Calculated properties

(11-20) WHfN2 surface [P-6m2], 7.3 Å thick
functional: GGA-PBEsol
surface energy γ: 2.68 J m-2

AlYGaScN4 [Pm], neutral antisite yttrium on the scandium sublattice, vs. pure elements, 32 atoms/cell
functional: r2SCAN meta-GGA
ΔE_f: 0.49 eV